Simulation summary

At the HISS level, interstitial oxygen in amorphous indium zinc oxide (In:Zn = 1:1) (at a site where it rests at charge 0 as a peroxide ion, with O bonded to Zn at 2.12 Å, In at 2.19 Å, and O bonded to In at 2.25 Å, In at 2.34 Å, In at 2.55 Å) (remark: a learned potential made the glass; not checked against measurements, and a related check on crystals missed; one site in one model; includes a lasting rearrangement of the glass) shows a transition level below conduction band (0/-2) of 0.81 eV and a transition level above valence band (0/-2) of 2.04 eV.

At the DFT (PBEsol) level, a single Cu adatom at an Co-substituted B-type step of Cu(111), with every second edge atom replaced by Co (remark: the same calculation in r2SCAN+rVV10 missed its lab check on metal adatoms; the added element's arrangement is assumed) shows an adsorption energy at the step's foot, from the free atom (negative if bound) of -3.864 eV.

At the ωB97M-V/C-PCM//B3LYP-D4 level, Si-O scission by HO₂⁻(aq) (no O-O scission in the anion, SiO₂ modeled as the cluster Si(OSiH₃)F₂-OSiH₃) (3 further explicit waters, etchant at 1 mol/L, associative path) (remark: this method missed its lab check) shows a Gibbs energy of the reactant complex relative to the separated reactants (25 °C) of 23.5 kJ/mol, a Gibbs energy of the first intermediate relative to the separated reactants (adduct, 25 °C) of -35.4 kJ/mol, a Gibbs energy of the second transition state relative to the separated reactants (Si-O forms, 25 °C) of -13.0 kJ/mol, a Gibbs energy of the second intermediate relative to the separated reactants (adduct, 25 °C) of -15.1 kJ/mol, a Gibbs energy of the third transition state relative to the separated reactants (3 H transfers, 25 °C) of 27.8 kJ/mol and a Gibbs energy of the third intermediate relative to the separated reactants (adduct, 25 °C) of 0.4 kJ/mol.

At the rev-vdW-DF2//r2SCAN+rVV10 level, atomic O adsorbed on 4H-SiC(000-1), with one H on each top C atom (coverage 1.02 per nm², reacted: OH (with H from the surface, on C)) (remark: not checked against measurements; other products may be lower) shows a reactive adsorption energy from the gas (negative if exothermic) of -4.21 eV.

According to DD-PBE0, vacant O site in amorphous In–Ga oxide (In:Ga = 1:1) (180-atom sample no. 8, Fermi level at the conduction band minimum, against ½O2) (remark: a learned potential made the glass; not checked against measurements; corrected for the glass's own relaxation) has a formation energy at the most stable site (charge +2) of 2.72 eV.

According to PBE0-D3(BJ), the gas-phase reaction ScCp2(SiH3) → ScCp2 + SiH3 (remark: not checked against measurements) has a bond dissociation enthalpy at 298 K of 237.5 kJ/mol and a reaction entropy at 298 K and 1 bar of 154 J/(mol K).

At the ωB97M-V//ωB97X-D3(BJ) level, the gas-phase dissociative electron attachment e⁻ + Al(NH2)3 → Al(NH2)2 + NH2⁻ (remark: not checked against measurements) shows a thermochemical threshold energy at 0 K of 4.03 eV.

According to optB88-vdW//rev-vdW-DF2, Si(CH3)3 adsorbed on Ru(0001) (remark: the same calculation in rev-vdW-DF2 missed its lab check) has a formation energy (against CH4(g), SiH4(g) and H2(g)) of -0.42 eV.

At the scalar-relativistic PBE0 level, the Cr + W system (two neutral atoms in free space) (lowest electronic state found, relative to the separate atoms) (remark: not checked against measurements; lacks spin-orbit coupling, which matters here) shows an interaction energy (1.6 Å apart) of 1.966 eV, an interaction energy (1.8 Å apart) of -0.608 eV and an interaction energy (2 Å apart) of -1.271 eV.

According to HSE06-D3(BJ)//r2SCAN+rVV10, the etch step (*N)2(*NH)Si(OH) + H2O(g) → (*N)2Si(OH)2···*NH2 (H2O adding across the Si-N back bond (to *NH)) on β-Si₃N₄(0001) with a mixed termination of 6.0 OH nm⁻² and 6.0 NH nm⁻² (1.50 nm² cell) (remark: not checked against measurements; the surface is metastable, as it has a lower form) has an adsorption energy before reaction (negative if bound) of -0.58 eV and a reaction energy (from the separated reactants to the product) of 1.02 eV.

According to harmonic transition-state theory on r2SCAN+rVV10//rev-vdW-DF2, NO* + * → N* + O* on Co(0001), with * a surface site (remark: the same calculation in rev-vdW-DF2 missed its lab check on barriers) has a log10 of the forward rate constant in s⁻¹ (200 °C) of 3.5, a log10 of the forward rate constant in s⁻¹ (300 °C) of 5.1, a log10 of the forward rate constant in s⁻¹ (400 °C) of 6.3 and a log10 of the backward rate constant in s⁻¹ (300 °C, per site at unit coverages) of -8.2.

According to rev-vdW-DF2, the reaction MoO(NH3)(OH)* → MoO2(NH3)* + H* on Mo/N-terminated β-Mo2N(001) (remark: this method puts whole depositions too far uphill) has a reaction energy (each species adsorbed separately) of -0.61 eV.

At the hybrid DFT (HSE06) level, interstitial B in InAl7N8 (space group Cm) (an ordered alloy) (remark: a lower state may be missing; this method missed its lab check on levels) shows an emission width at 300 K (hole capture at charge +2) of 0.79 eV.

At the DD-r2SCAN level, S_O in α-Al₂O₃ (space group R3̄c) (net spin 1 μB at charge +3 and 0 μB at charge +2, in a metastable form at charge +3) (remark: one charge is never the lowest (negative U); such values missed their lab check) shows a vertical emission energy if radiative (electron capture at charge +3) of 6.62 eV and a vertical photoionization energy (hole release from charge +3) of 3.53 eV.

According to transition-state theory on rev-vdW-DF2//r2SCAN+rVV10, the reaction OH* + BuSH → SBu* + H2O (BuSH = butanethiol) on Si0.5Ge0.5(100), with OH on each dimer's Si and H on its Ge, on alternate sides of the row (1.22 nm² cell, gas at 10 Pa) (remark: this method missed its lab check on sticking probabilities; one random arrangement of the alloy; with estimated vibrations) has a Arrhenius activation energy of the reaction from the adsorbed state (250 °C) of 1.26 eV, a log10 of the rate constant of the reaction from the adsorbed state in s⁻¹ (250 °C) of -0.6, a log10 of the reverse rate constant in s⁻¹ (250 °C) of 2.0 and a log10 of the reaction probability per collision (250 °C) of -12.7.

At the DFT (r2SCAN) level, Arᵢ in monoclinic HfO₂ shows a distance from the Ar atom to its nearest neighbour, O (charge -1) of 2.38 Å.